Calculated properties

1. Ge2SeS3 (space group C2, no. 5): r2SCAN+D3(BJ) (remark: doubtful) harmonic mean of the directional hole effective masses 0.588 m0
2. NbSbF(11-20) surface (space group R3m, no. 160), film 6.1 angstroms in thickness: PBE electronic DOS in a window of about ±0.2 eV centered on the Fermi energy 0.431 states/eV per atom